DFT results

1. (001) tetragonal terbium palladium silicide TbPd2Si2 surface [I4/mmm], Si-terminated, with 2 Pd beneath: DFT-r2SCAN work function 4.61 eV
2. (101) tetragonal intermetallic BaAuSn3 surface [I4mm], Ba-terminated, with Sn and Sn beneath: DFT-r2SCAN work function 2.18 eV
3. CaLaMg [P4/nmm], (001) surface, ending in Ca over Mg: DFT-r2SCAN work function 3.06 eV
4. cubic ReO3 [Pm-3m], (100) surface, ending in half a plane of O over ReO2: DFT-r2SCAN work function 5.91 eV; vs experiment: ReO3 (Pm-3m): work function = 6.75 eV (polycrystalline thin film)